At the RPBE ΔSCF on r2SCAN+rVV10 geometries level, a surface Ti atom (bonded to 5 N, and to O of the adsorbate; 0.2 Å above the adsorbate-free surface's top heavy atom; one of 2 alike) beside reacted H2O2 (split into 2 × OH (on Ti)) on clean (100) surface of TiN (0.86 nm⁻² coverage) (remark: its lab check passed, but had no case like this; its calibration, in a metal, may not carry over; other products may be lower) shows a core-level Ti 2p3/2 binding energy (from the Fermi level, calibrated to one measured line) of 455.49 eV.